First-principles data

We ran PBE on Sn₂AuPd(112̄0) [P3̄m1] (8.3 Å film) (remark: doubtful: it includes the strain energy of another functional's geometry) and found that its surface energy is 0.77 J/m².
We ran PET-OMat-S (machine-learned potential) on Hf4ZrN5 [Immm] and found that its formation energy is -1.81 eV per atom.
We ran PBEsol on the (111) surface of vacancy-ordered double perovskite Cs2SnCl6 [Fm-3m] (6.0 Å film) and found that its electron affinity is 3.91 eV.
When the (110) surface of ScGaAlN3 [I4mm] (8.6 Å film) is calculated with LDA, the electron affinity is 2.94 eV.